Computed values

## isolated slab with 8 metal-atom layers built from bulk P42/nmc ZrO$_{2}$ in the (112) orientation, hkl in the 3.6 × 3.6 × 5.2 Å cell setting, 1 HF/37 Å² adsorbed on each face
r2SCAN+rVV10 results
remark: not checked against measurements; it may have no barrier to the lower form; only metastable
magnitude of the shear component of the surface stress along the 5.08 Å axis: 0.43 N/m